An Y–Hf defect pair (Y_Al–Hf_Al) in aluminum nitride (AlN) (charge 0, spin 1/2, about C1 symmetry, nucleus: Al with 4 N at 1.86 to 1.90 Å, 3.14 Å from the atom with the most spin) was studied in hybrid DFT (HSE06) (remark: the isotropic part lacks core polarization), where its principal ²⁷Al hyperfine coupling of smallest magnitude equals 13.8 MHz, its aluminum-27 A-tensor principal value ranked second by magnitude equals 14.2 MHz and its largest-magnitude principal value of the ²⁷Al hyperfine tensor equals 16.5 MHz.